First-principles data

1. initially adsorbate-free Al(110) slab with Br added at an areal density of 4.4 nm⁻², recoil ejection of Br from the surface, momentum imparted along the outward normal to the topmost atom, Br, held to the surface by 1 Br-Al bond, 0.90 nm² surface cell at 0 K: PBEsol on r2SCAN geometries (remark: the same calculation in r2SCAN missed its lab check on differences between elements' cohesive energies) energy to remove a neutral Br atom to infinity without relaxation 3.37 eV
2. amorphous HfO2 with 6.7 OH per nm², then modified (OH replaced by Cl: 3.3 per nm²), recoil ejection of HfCl from the surface, kick along the outward normal to the group HfCl as a whole with ligands that it shared with its neighbours, which has 5 Hf-O, 1 Hf-Cl and 1 Cl-Hf bonds to the surface and whose Hf lies 3.39 Å below the highest atom, 1.19 nm² cell at 0 K: r2SCAN+rVV10 on r2SCAN geometries (remark: not checked against measurements; a learned potential made the glass) ΔE for removal of neutral HfCl to infinity (all atoms frozen) 21.45 eV
3. (110)-oriented Si slab with one Si-H bond per top atom, to which 2.4 HCl per nm² is then added, recoil ejection of Cl from the surface, PKA: Cl with 1 Cl–Si bond to the surface, depth from topmost atom: 1.01 Å, direction: outward normal, cell: 1.25 nm², temperature: 0 K: PBEsol on r2SCAN geometries (remark: the same calculation in r2SCAN missed its lab check on differences between elements' cohesive energies) energy to remove a neutral Cl atom to infinity without relaxation 4.85 eV
4. Si0.5Ge0.5(100)-(2×1), with one H on each dimer atom, then modified (added O: 0.8 per nm²), recoil ejection of SiO from the surface, kick along the outward normal to the group SiO as a whole with ligands that it shared with its neighbours, which has 3 Si-Ge and 1 O-Si bonds to the surface and whose Si lies 2.83 Å below the highest atom, 1.22 nm² cell at 0 K: HSE06 on r2SCAN geometries (remark: not checked against measurements) ΔE for removal of neutral SiO to infinity (all atoms frozen) 7.63 eV
5. initially adsorbate-free Mo(110) slab with F added at an areal density of 3.6 nm⁻², recoil ejection of F from the surface, outermost F atom with 3 F-Mo bonds to the surface, recoil along the outward surface normal, 0.84 nm² cell, 0 K: PBEsol on r2SCAN geometries (remark: the same calculation in r2SCAN missed its lab check on differences between elements' cohesive energies) energy to remove a neutral F atom to infinity without relaxation 5.70 eV
6. fluorinated MgO(111), with 13.1 bridging F per nm², recoil ejection of O from the surface, outward normal impulse on the oxygen atom, bound to the surface via 6 magnesium neighbors and recessed 2.18 Å from the highest atom, 0.91 nm² simulation cell at 0 K: PBEsol on r2SCAN geometries (remark: not checked against measurements) energy to remove a neutral O atom to infinity without relaxation 10.17 eV
7. 1L MoS2 + 2.9 Cl nm⁻², recoil ejection of Cl from the surface, momentum imparted along the outward normal to the topmost atom, Cl, held to the surface by 1 Cl-Mo bond, 1.40 nm² surface cell at 0 K: PBEsol on r2SCAN geometries (remark: not checked against measurements) energy to remove a neutral Cl atom to infinity without relaxation 3.62 eV
8. Br/Ge(100) at a coverage of 1.6 nm⁻² (substrate initially bare with p(2×2) buckled dimers), recoil ejection of GeBr from the surface, recoil group: whole GeBr, direction: outward normal, Ge-Ge bonds to surface: 3, depth of group's Ge below highest atom: 2.18 Å, cell: 1.28 nm², temperature: 0 K: r²SCAN (remark: this method missed its lab check on differences between elements' cohesive energies) ΔE for removal of neutral GeBr to infinity (all atoms frozen) 4.62 eV
9. rearranged form of amorphous InGaZnO4 with OH, then modified (added HCl: 0.9 per nm²), recoil ejection of InCl from the surface, kick along the outward normal to the group InCl as a whole, which has 5 In-O bonds to the surface and whose In lies 1.94 Å below the highest atom, 1.16 nm² cell at 0 K: HSE06 on r2SCAN geometries (remark: not checked against measurements; a learned potential made the glass) ΔE for removal of neutral InCl to infinity (all atoms frozen) 8.26 eV
10. α-cristobalite SiO2(101) with 4.9 Si-CH3 per nm², recoil ejection of Si(CH3) from the surface, kick along the outward normal to the group Si(CH3) as a whole, which has 3 Si-O bonds to the surface and whose Si lies 2.42 Å below the highest atom, 1.63 nm² cell at 0 K: PBEsol on r2SCAN geometries (remark: not checked against measurements) ΔE for removal of neutral Si(CH3) to infinity (all atoms frozen) 16.39 eV
11. initially bare Cu(111), then modified (added H: 6.1 per nm²), recoil ejection of CuH from the surface, kick along the outward normal to the group CuH as a whole with ligands that it shared with its neighbours, which has 9 Cu-Cu, 1 Cu-H and 2 H-Cu bonds to the surface and whose Cu lies 0.94 Å below the highest atom, 0.66 nm² cell at 0 K: r²SCAN (remark: this method missed its lab check on differences between elements' cohesive energies) ΔE for removal of neutral CuH to infinity (all atoms frozen) 5.01 eV
12. rearranged form of bare β-Ga2O3(010), then modified (O replaced by 2 F: 0.7 per nm²), recoil ejection of GaF from the surface, GaF kicked as a unit along the outward surface normal, shared ligands included, bound by 3 Ga-O and 1 F-Ga bonds, Ga 0.53 Å below the topmost atom, 1.37 nm² supercell, T = 0 K: r²SCAN (remark: not checked against measurements) ΔE for removal of neutral GaF to infinity (all atoms frozen) 9.05 eV
13. OH-bearing amorphous Al2O3, rearranged, recoil ejection of Al(OH) from the surface, center-of-mass impulse on Al(OH) along the outward normal, with its Al atom 1.63 Å below the highest atom and 3 Al-O bonds to the substrate, cell area 1.11 nm², T = 0 K: PBEsol on r2SCAN geometries (remark: not checked against measurements; a learned potential made the glass) ΔE for removal of neutral Al(OH) to infinity (all atoms frozen) 11.48 eV
14. initially clean GaAs(110) with 8.9 Cl atoms added per nm², recoil ejection of GaCl3 from the surface, outward momentum normal to the surface imparted to the entire GaCl3 moiety, attached via 1 Ga–Cl bond with its Ga lying 1.78 Å beneath the topmost atom, 1.35 nm² simulation cell, 0 K: PBEsol on r2SCAN geometries (remark: not checked against measurements) ΔE for removal of neutral GaCl3 to infinity (all atoms frozen) 0.82 eV
15. bare GaSb(110), recoil ejection of Sb from the surface, kick along the outward normal to the Sb atom, which has 3 Sb-Ga bonds to the surface and is outermost, 1.58 nm² cell at 0 K: RPBE on r2SCAN geometries (remark: not checked against measurements) energy to remove a neutral Sb atom to infinity without relaxation 4.39 eV